DFT results

compound; symmetry; case; method; remark; result
W vacancy on Si-terminated C11b WSi2(112); -; terminating atoms displaced, lowest energy found at the periodicity of the truncated bulk; PBEsol + transition-state theory with r2SCAN vibrations; "the same calculation in r2SCAN missed its lab check on pure metals' adatoms; its lowest form is Si vacancy plus W vacancy plus Si adatom; a lower path may exist; may depend on the cell's size; this form of the face wouldn't be stable in equilibrium"; log10 of the single-defect diffusivity in the [11-1] direction in cm² s⁻¹ at 300 °C -40.0
the Si vacancy on Si-terminated MnP-type PdSi(001); -; ideal cut, lowest-energy termination; PBEsol + transition-state theory with r2SCAN vibrations; "the same calculation in r2SCAN missed its lab check on pure metals' adatoms; its lowest form is 2 × Si vacancy plus Si adatom; a lower path may exist; a lower form of the defect may exist; may depend on the cell's size; may not be converged with the cell's size; this ideal face wouldn't be stable in equilibrium"; log10 of the in-plane defect diffusivity perpendicular to [010] in cm²/s at 300 °C -12.8
IrSi; Pnma, No. 62; Ir vacancy (V_Ir); r2SCAN + transition-state theory with r2SCAN vibrations; "this method missed its lab check on diffusion in compounds; the perfect crystal would probably distort at 0 K; a lower path may exist; the crystal distorts easily, so it may depend on the cell; an unusually small prefactor, for which the harmonic approximation is untested"; log₁₀ of the defect's own diffusivity parallel to c (cm²/s, not multiplied by defect concentration) at 300 °C -30.0
Ni2Si; Pnma, No. 62; native Ni interstitial (Ni_i); RPBE + transition-state theory with r2SCAN vibrations; "the same calculation in r2SCAN missed its lab check on diffusion in compounds; the path runs obliquely to this direction"; log10(D_defect,a / cm² s⁻¹) at 300 °C -4.5